According to HSE06, Pt10CuNi in P2/m, no. 10 has a formation enthalpy of -0.1 eV per atom.
According to SevenNet-0 (machine-learned potential), Ni12AlSb3 in P4/mmm, no. 123 has a formation enthalpy of -0.2 eV per atom.
At the GGA-PBEsol level, ordered Zn0.75Hg0.25Se in Fmm2, no. 42 (Amm2 site ordering) shows a formation enthalpy of -0.5 eV per atom.
At the MACE-MPA-0 (machine-learned potential) level, W2Mo2STe7 in P3m1 (remark: doubtful: it includes the strain energy of another functional's geometry) shows a formation enthalpy of -0.3 eV per atom.
At the r²SCAN level, Sc3As2Se in P63/mmc, no. 194 shows a formation enthalpy of -1.7 eV per atom.
According to GGA-PBEsol, Cu2TiSeTe2 in Cmc21, no. 36 has a formation enthalpy of -0.3 eV per atom.
According to vdW-DF-C09, NbWAl6 in C2/m, no. 12 (remark: doubtful: it includes the strain energy of another functional's geometry) has a formation enthalpy of -0.2 eV per atom.
At the LAK level, InAlB2P4 in I-42m shows a formation enthalpy of -0.2 eV per atom.
At the r²SCAN level, ordered AgBTe0.25S0.25Se1.5 in P1, no. 1 shows a formation enthalpy of -0.1 eV per atom.
At the r²SCAN level, ScMn2 in Fd-3m, no. 227 (remark: doubtful: the run may have ended in a false, metastable or unconverged electronic or spin state) shows a formation enthalpy of 0.1 eV per atom.
At the r²SCAN level, Zr6MnSn2 in P-62m shows a formation enthalpy of -0.4 eV per atom.
According to r²SCAN, silver gallium telluride in P3m1, no. 156 has a formation enthalpy of -0.1 eV per atom. As measured, AgGaTe2 (I-42d) has a formation enthalpy of -140.2 kJ/mol.
According to r2SCAN-L, RhPdIn2 in Fm-3m, no. 225 has a formation enthalpy of -0.5 eV per atom.
According to HSE06, Zr2Sn in P63/mmc (remark: doubtful: it includes the strain energy of another functional's geometry) has a formation enthalpy of -0.6 eV per atom.
According to GGA-PBEsol, SrYMg4Pd2 in Amm2, no. 38 has a formation enthalpy of -0.5 eV per atom.
According to r²SCAN, Mg2Pb3SSe4 in R3m has a formation enthalpy of -0.8 eV per atom.